{"formula": "orthorhombic Mg2 O1 S1", "sg": "Cmmm, no. 65", "case": "+3.6% shear deformation between [010] and [100]", "xc": "PBE0", "calculated minimum vertical band gap [eV]": 3.990}
{"formula": "hexagonal Co6 Ga1 Sn4 Zn1", "sg": "P6/mmm, no. 191", "xc": "GGA-PBEsol", "density [g/cm3]": 8.475, "mean nearest-neighbor separation [Å]": 2.551, "unit cell dimension a [Å]": 5.089, "length of lattice vector c [Å]": 8.417, "⟨dNN⟩ (Sn site, 6-fold coordination) [Å]": 2.566}
{"formula": "orthorhombic Al3 Ga1 Mo4 Zr4", "sg": "Amm2, no. 38", "case": "ε_biax = +2.4% in the (001) plane", "xc": "r²SCAN", "calculated electronic band gap [eV]": 0.00}
{"formula": "ZnScSe2", "sg": "R-3m", "case": "on the lattice of MgScSe2", "xc": "GGA-PBEsol", "electron-phonon resistivity at 300 K [uOhm cm]": 67.9}
{"formula": "monoclinic Cs3 Rb5 Te4", "sg": "Pm, no. 6", "xc": "HISS+SOC", "calculated minimum vertical band gap [eV]": 2.537}
{"formula": "rhombohedral B2 Lu1 O6 Sc1", "sg": "R-3, no. 148", "case": "uniaxially strained by -0.5% along [0001]", "xc": "HSE", "cell volume per atom [Å³/atom]": 10.6}
{"formula": "Ba2Zn2SiAl", "sg": "P-6m2", "xc": "PET-MAD-S 1.6 (machine-learned potential)", "wavenumber of the lowest-lying optical phonon at the Brillouin zone centre (negative if imaginary) [cm-1]": 64.31}
{"formula": "tetragonal Al1 In2 Sc1", "sg": "I-4m2, no. 119", "xc": "SevenNet-0 (machine-learned potential)", "C44 [GPa]": 11.03, "Hill-averaged Poisson ratio": 0.414, "longitudinal sound speed in the polycrystalline material [km s⁻¹]": 3.830, "aggregate shear-wave velocity VS [km s⁻¹]": 1.467, "θD^el [K]": 177.8}
{"formula": "tetragonal Au4 Ca1 Zn3", "sg": "P4/mmm, no. 123", "xc": "GGA-PBEsol", "remark": "without LO-TO splitting", "highest phonon wavenumber at q = 0 (without LO–TO splitting) [cm-1]": 241}
{"formula": "orthorhombic Au1 Cs1 Mg1 S2", "sg": "Cmme, no. 67", "xc": "TASK", "conduction-band effective mass [mₑ]": 0.48}
{"formula": "GaAl2Sb3", "sg": "Immm", "xc": "HSE", "ΔHf [eV per atom]": 0.03}
{"formula": "Cd2GeSiBi4", "sg": "I-4", "xc": "GGA-PBEsol", "electronic density of states near the Fermi level (within about 0.2 eV) [states/eV per atom]": 0.093, "G_VRH [GPa]": 14.16, "polycrystalline Young's modulus (Hill) [GPa]": 38.09, "C11 [GPa]": 54.38, "C12 [GPa]": 35.36, "C13 [GPa]": 34.69}